DFT results

formula	space group	system	functional	result
Cu2NiAsS4	I-42m	-	HISS	density of states within about 0.2 eV of the Fermi energy 0.306 states/eV per atom
ZrWCoSi$_{2}$	#119	-	HISS	density of states within about 0.2 eV of the Fermi energy 0.320 states/eV per atom; spin polarisation of the electronic states near the Fermi level -1.02 %; maximum local spin moment 1.937 Bohr magnetons
IrRhZnGa	F-43m	(110) surface, 4.2 Å film	r2SCAN+SOC	density of states within about 0.2 eV of the Fermi energy 0.874 states/eV per atom
TaRh$_{4}$Al$_{5}$	#123	-	r2SCAN	density of states within about 0.2 eV of the Fermi energy 0.293 states/eV per atom